DFT results

| Crystal | Space group | System | Functional | Remark | Result |
|---|---|---|---|---|---|
| vapor-phase Mo(CO)₃(NH₃) splitting into neutral Mo(CO)₂(NH₃) and CO fragments | - | - | PBE0-D3(BJ)//ωB97X-D3(BJ) | not checked against measurements; a ground state's spin is unsure | bond dissociation energy at 0 K 2.76 eV |
| CaNi₂As₂ | I4/mmm | r2SCAN structure | DFT (r2SCAN) | - | product ρλ of resistivity and mean free path (constant mean free path, along a) 14.6 ×10⁻¹⁶ Ω m²; product ρλ of resistivity and mean free path (constant mean free path, along c) 9.34 ×10⁻¹⁶ Ω m²; product ρλ of resistivity and mean free path (constant mean free path, from the conductivity's mean over directions) 12.3 ×10⁻¹⁶ Ω m² |
| monoclinic ZrO2 | P21/c | Cl on O's site next to a vacancy of O, in its lowest form at each charge | hybrid DFT (HSE06) | the supercell may bias an open shell's anisotropy; its two charges lie on unlike sites or axes; a charge isn't stable at this strain; not checked against measurements | transition level above the valence band top at -2% biaxial strain in the (001) plane (+3/+2) 4.075 eV |
| the reaction HCN* → CH* + N* on Mo/N-terminated β-Mo2N(001) | - | - | harmonic transition-state theory on r2SCAN+rVV10//rev-vdW-DF2 | the same calculation in rev-vdW-DF2 missed its lab check on barriers | log10 of the forward rate constant in s⁻¹ (200 °C) -5.4; log10 of the forward rate constant in s⁻¹ (300 °C) -2.1; log10 of the forward rate constant in s⁻¹ (400 °C) 0.2; log10 of the backward rate constant in s⁻¹ (300 °C, per site at unit coverages) -10.6; log10 of the reaction probability per collision from the gas (300 °C) 0.0 |